Simulation summary

* ZnMgSe2 (space group P3m1, trigonal), substitutional arsenic on the selenium site (next to 1 Mg and 3 Zn), 1 in every 18 substituted: DFT (r2SCAN) ΔE_sub 2.56 eV
* GeO2 (space group I41/amd), (001) surface, 11.4 Å film: RPBE work function φ 6.46 eV; vs expt.: GeO2 (rutile, P42/mnm): work function = 5.5 eV
* Si2GeN4 (space group P21/m), C substituting for N (site 2 of 4), 1 in 16: HSE06@PBE calculated largest gap near EF 2.632 eV, calculated HOMO-LUMO energy gap ΔEHL 1.965 eV, net magnetic moment of the simulation cell (spin only) 1 μ_B, largest local magnetic moment (spin contribution) 0.225 μ_B
* (010) Nb2TaP3 surface (space group Cc, monoclinic), 21.1 Å slab: WC (remark: doubtful: it includes the strain energy of another functional's geometry) surface energy per unit area 2.66 J/m2
* chromium (Cr) (space group Im-3m, cubic): DFT (LDA) (remark: doubtful) calculated band-gap energy 0.00 eV; vs expt.: band gap = 0 eV (bcc, a metal, no gap)
* Ba2CaWO6 (space group I4/m), neutral O vacancy (6-fold site), 30-atom cell: DFT (r2SCAN) (remark: doubtful) net magnetic moment of the simulation cell (spin only) 0.224 μ_B, largest local magnetic moment (spin contribution) 0.021 μ_B
* Ag4Cu4ZnCd3 (space group Pmm2): PET-OMAD-S (machine-learned potential) (remark: doubtful: the cell and its end members may not have kept one structure) alloy formation enthalpy from the Imma parent compounds AgCuCd and AgCuZn 1.320 meV/atom
* β-molybdenum diboride, neutral molybdenum vacancy defect, 24-atom simulation cell: DFT (r2SCAN) DOS within ~0.4 eV of EF 0.281 states/eV per atom
* TiGeSi, thin (010)-oriented layer, with a thickness of about 8 Å, orientation given in the ordered crystal's own axes: MS2 calculated band-gap energy 0.00 eV
* MoSnPtSe6 (space group R3, rhombohedral), 2D slab, number of layers: 2: rev-vdW-DF2 (remark: doubtful: the cells may differ in a second way, such as a distortion that only some of them made, so their differences needn't come from the stated change) CBM depth below vacuum 5.30 eV
* WSSe (space group R3m, rhombohedral), 2D slab, thickness 1 layer: DFT (LDA) (remark: doubtful) ionization potential 6.03 eV
* (001) WCoP surface (space group Pnma, orthorhombic), 10.0 Å slab: DFT (r2SCAN) DOS within ~0.2 eV of EF 0.580 states/eV per atom
* (001) beta-bismuth arsenate surface, 11.6 Å slab: PBE+D3 CBM depth below vacuum 4.38 eV
* AlGaAs2 (space group Pmn21, orthorhombic): DFT (PBE) calculated Eg^dir 0.900 eV
* SnSiGe2 (space group Pm, monoclinic), neutral lithium interstitial, relative to the pure elements, supercell of 24 atoms: PET-OMAD-S (machine-learned potential) ΔEf -0.27 eV
* In2AlN3 (space group P3m1): r2SCAN+rVV10 calculated largest gap near EF 0.496 eV, calculated HOMO-LUMO energy gap ΔEHL 0.496 eV
* cadmium metaarsenate (CdAs2O6) (space group P-31m, trigonal), (11-20) face, 4.9 Å slab: DFT (PBEsol) ionization potential 7.72 eV
* AlB5N6 (space group P-62m, hexagonal): DFT (LDA) (remark: doubtful: it includes the strain energy of another functional's geometry) alloy formation enthalpy from the P-6m2 parent compounds BN and AlN 161.1 meV/atom
* Sn4Zr3HfSe16, 2D slab: DFT (PBEsol) calculated band-gap energy 0.00 eV
* (001) η-Sn4Au surface (space group Ccce, orthorhombic), 13.0 Å slab: DFT (PBEsol) surface energy per unit area 0.61 J/m2
* (010) monoclinic hafnium oxide surface, 5.1 Å slab: DFT (LDA) ionization potential 4.08 eV
* (001) YbSi surface (space group Cmcm, orthorhombic), 5.8 Å slab: DFT (PBEsol) work function φ 3.47 eV
* Sn4La3 (space group P21/m, monoclinic), substitutional gallium on the tin site (next to 7 La and 2 Sn), 1 in every 16 substituted: DFT (PBE) DOS within ~0.4 eV of EF 0.577 states/eV per atom
* Cd3MgSe2Te2 (space group Pm, monoclinic): MACE-MPA-0+D3(BJ) (machine-learned potential) mean atomic volume 31.5 Å3/atom